First-principles data

As measured, Mg3AlN3 (hexagonal) has a density of 2.8 g/cm³. When rhombohedral magnesium aluminum nitride (Mg3AlN3) (space group R3m) is calculated with r²SCAN, the ρ is 2.85 g/cc, the ΔE vs. competing phases is 71 meV/atom and the cohesive energy (E_coh) is 4.35 eV atom⁻¹. When rhombohedral potassium scandium telluride (KScTe2) (space group R-3m) is calculated with PBEsol, the ρ is 4.50 g/cc. When rhombohedral NbHf2HS6 (space group R3m) is calculated with r2SCAN+rVV10, the ρ is 5.54 g/cc, the ΔE vs. competing phases is 48 meV/atom and the cohesive energy (E_coh) is 5.53 eV atom⁻¹. When monoclinic Co2GeSi (space group P2_1) is calculated with r²SCAN, the ρ is 8.06 g/cc, the ΔE vs. competing phases is 70 meV/atom, the cohesive energy (E_coh) is 4.72 eV atom⁻¹ and the density of states at the Fermi energy is 0.19 per eV per atom.